When the band of the antisymmetric Zn-O stretch of O bonded to Al and two Zn (one mode per cell) at the reacting site after the step O-AlCl2* + H2O → O-AlCl(OH)* + HCl (earlier: AlCl3 monomer binds at O-H and loses Cl as HCl) on amorphous InGaZnO<sub>4</sub> surface model (OH coverage = 6.9 nm⁻²) (1.2 nm² cell) is calculated with PBEsol (remark: such values missed their lab check in r2SCAN+rVV10; one small patch, and a learned potential made the glass; the product may have lower forms), the harmonic frequency is 471 cm^-1.